Calculated properties

crystal & system & method & remark & zirconium 3d5/2 ionisation energy referred to the adsorbate-free surface's vacuum level after calibration against a single measured line [eV] \\
\hline
bare monoclinic ZrO2(-111) & surface Zr atom (bonded to 6 O, and to Cl of the adsorbate; 1.3 Å below the adsorbate-free surface's top heavy atom; one of 4 alike) beside reacted SiHCl3 (split into Cl2HSi (on O and Zr) and Cl (on Zr)), coverage 0.75 per nm² & HSE06 ΔSCF on r2SCAN+rVV10 geometries & its lab check passed, but had no case like this; its calibration, in a metal, may not carry over; other products may be lower; less sure for a transition metal in a compound & 186.85 \\